a-In–Ga–Zn–O with cation ratio In:Ga:Zn = 2:1:1, In atom (bonded to 5 O; 3.97 Å from the defect) at an O vacancy holding two H (charge +2; as one H on metal and a hydroxyl; the missing O was bonded to 2 Ga and 1 Zn; nearest metals Ga at 1.8 Å, Ga at 1.9 Å, Zn at 2.1 Å, Ga at 2.5 Å and Ga at 3.7 Å); r²SCAN (remark: such values missed their lab check, which had only other elements; a learned potential made the glass); quadrupole coupling C_Q of ¹¹⁵In: 238 MHz; field-gradient asymmetry η: 0.43